First-principles data

According to DFT-PBEsol, orthorhombic ordered W0.5Mo0.5 (space group Pmmm) (-4.5% biaxial strain in the (100) plane) has a near-Fermi-level density of states (DOS, window half-width ≈ 0.2 eV) of 0.599 states/eV per atom, a ΔE vs. the undeformed cell of 121.8 meV/atom and a mean in-plane normal stress in the tension-positive convention of -27.59 GPa.